DFT results

t-zirconia, P dopant on an O site (P_O)
functional: r2SCAN with HSE06 band edges
remark: the host's gap may be too narrow; this method missed its lab check
(+1/−1) CTL above the VBM: 3.65 eV
(+1/−1) CTL below the CBM: 2.06 eV

atomic W adsorbed on W(110)
functional: rev-vdW-DF2
remark: this method missed its lab check
formation energy with solid elemental W as reference: 1.30 eV

α-cristobalite SiO2(101) slab with single (Q3) silanols at a coverage of 4.9 nm⁻², Si atom (in a molecule with no bond to the surface; bonded to 3 H and N) of intact adsorbed SiH3(NiPr2), adsorbed at an areal density of 0.61/nm²
functional: HSE06 ΔSCF on r2SCAN+rVV10 geometries
remark: not checked against measurements
Si 2p3/2 core-level shift (CLS) referenced to Si coordinated by 3 H and N in gas-phase SiH3(NiPr2): 0.33 eV

clean Si(001)-2×1 at an in-plane strain of +1.5%, reaction GeH4(g) → GeH3* + H* (dissociative adsorption) at the two atoms of one dimer (bare Si and bare Si), 2.44 nm² simulation cell
functional: transition-state theory on HSE06-D3(BJ)//r2SCAN+rVV10
remark: r2SCAN+rVV10 missed its lab check on barriers
log₁₀ of the rate of crossing the barrier from the gas, per free site, in s⁻¹, at p = 1 Torr and T = 400 °C: 4.1
log₁₀ of the rate of crossing the barrier from the gas, per free site, in s⁻¹, at p = 1 Torr and T = 600 °C: 3.9
log₁₀ of the rate of crossing the barrier from the gas, per free site, in s⁻¹, at p = 1 Torr and T = 800 °C: 3.8
log₁₀ of the rate of crossing the barrier from the gas, per free site, in s⁻¹, at p = 1 Torr and T = 1000 °C: 3.7
log10 of the rate coefficient in s⁻¹ for crossing the barrier out of the adsorbed state at 400 °C: 9.7
log10 of the rate coefficient in s⁻¹ for crossing the barrier out of the adsorbed state at 600 °C: 10.3

IGZO (P2/m, #10), Mn dopant on a Ga site (Mn_Ga), ordered cations, spin moment of 3 μB in the +1 charge state and 4 μB in the 0 charge state
functional: HISS
remark: such barriers missed their lab check, and real ones can be far lower
classical barrier for electron capture at charge state +1 (configuration-coordinate diagram): 0.29 eV
Marcus barrier height for electron trapping at the defect with charge +1: 0.41 eV
classical barrier to hole trapping by the defect in charge state 0, from configuration-coordinate curves: 0.00 eV
E_b (Marcus), hole capture, q = 0: 0.01 eV

AlN(10-10) with NH2 and H coadsorbed one per site on all first-layer Al and N atoms respectively, band of the N-H stretch of weakly hydrogen-bonded NH bonded to three Al (2 modes per cell) at the reacting site before the step N-H* + SiMe3(NMe2) → N-SiMe3* + HNMe2, slab model with a cell area of 0.9 nm²
functional: rev-vdW-DF2
remark: not checked against measurements
infrared band strength per cell for out-of-plane polarisation: 35 km/mol

the reaction Ni(tmeda)Cl2(g) + 5/4 Si2H6(g) → NiSi2(s) + tmeda(g) + 1/2 SiCl4(g) + 15/4 H2(g), tmeda: tetramethylethylenediamine
functional: ωB97M-V with measured sublimation enthalpies and rev-vdW-DF2's formation energy of the solid
remark: this method missed its lab check
ΔH_298K for the reaction: -2.03 eV

second transition state in the aqueous cleavage of the Si-O bond of SiF3-OSO2OH (a cluster model of SiO2 in sulfuric acid) by HF with H3O⁺, 3 further explicit waters, etchant at 1 mol/L, its parts already together, associative path; at this point: Si-O breaks
functional: B3LYP-D4/C-PCM
silicon–oxygen separation along the bond to the leaving group: 2.262 Å
imaginary frequency magnitude: 53 cm⁻¹

a-Si3N4 slab terminated by NH2 (4.3 nm⁻²) and NH (4.3 nm⁻²), reaction OctPO3H2 → C8H18O3P* + H* (by O-H scission, opening one of the surface's Si-N bonds; OctPO3H2 = octylphosphonic acid), 2.33 nm² surface unit cell, gas-phase pressure of 10 Pa
functional: transition-state theory on ωB97M-V//r2SCAN+rVV10
remark: r2SCAN+rVV10 missed its lab check on sticking probabilities; a higher saddle may lie on the way; its edge-sharing tetrahedra may be unusually reactive; one patch of a glass that a learned potential made; the slab has a lower form
log10 of the surface reaction rate constant relative to the adsorbed state, k in s⁻¹, T = 250 °C: 12.4

an O vacancy with added F near the interface of amorphous HfO2 on amorphous In2O3, 5.4 Å into the amorphous HfO2 from interface 1
functional: HISS
remark: one site in one model; a nearby site is lower; a lower state of another sort isn't counted; a lower structure may be missing; not checked against measurements
energy released on binding a free F atom, with the Fermi level at the valence-band maximum of amorphous In2O3: 3.29 eV
binding energy E_b referenced to an isolated F atom, positive for a bound state, for the Fermi level at the middle of the amorphous In2O3 band gap: 4.77 eV
E_bind of F (isolated-atom reference, positive = stable against loss of the atom), E_F at the amorphous In2O3 CBM: 6.25 eV

(3 1 0) boundary between antiphase domains offset by 1/2[1 -1 1] in CsCl-structure NiAl
functional: PBEsol
remark: not checked against measurements
antiphase boundary energy γ_APB: 1.177 J/m2

gaseous MoO2(OSiH2OSiH2OSiH2Br)Br
functional: ωB97X-D3(BJ)
dipole moment: 2.15 D

Hf0.5Zr0.5O2:Ga (Pca2₁, 6.25% cation-site substitution, 1.56% of O sites vacant for charge balance), (001) film, in-plane biaxial strain -2%, a single quasi-random Hf15Zr15Ga2O63 configuration
functional: HSE06 on r2SCAN+rVV10 geometries
remark: not checked against measurements
theoretical bandgap energy (counting any defect levels): 5.27 eV

the reaction CH3NCCH* + O* → CH2NCCH* + OH* on Ru(10-11)
functional: rev-vdW-DF2
d_TS(C-H), breaking bond: 1.60 Å
H–O distance in the transition state, forming bond: 1.11 Å
imaginary frequency of the transition state (magnitude, rigid slab): 786 cm⁻¹
net Bader charge of the adsorbate at the transition state: -1.38 e
ΔE_ZPE‡ for the forward reaction: -0.15 eV

a-SrTiO3, reaction Ti-O + H2O → Ti-OH + H-O of one molecule with one Ti-O bond, mean value for 3 representative bonds
functional: r2SCAN on r2SCAN+rVV10 geometries
remark: the same calculation in r2SCAN+rVV10 missed its lab check on reaction energies; a learned potential made the glass; the search is unsure in glasses with a metal; at some sites the attacked bond doesn't fully break
ΔE_rxn (vs. free molecule + empty glass, negative = favourable): 0.00 eV

the 180° domain wall on (010) in polar orthorhombic (Pca21) Hf0.5Zr0.5O2, with the tetragonal pattern kept and the polar layers shifted by half a cell, cations ordered in planes that alternate along c, at -2% biaxial strain across the polar axis
functional: LDA on r2SCAN+rVV10 geometries
remark: not checked against measurements
domain wall energy: 358 mJ/m²
areal energy barrier for the whole domain wall to move by one step, oxygen not leaving its cation tetrahedron: 50.9 mJ/m²